PBE0 gives Rb2MnS2 (Ibam) (remark: not the ground state) a largest atomic spin magnetic moment of 4.309 μ_B.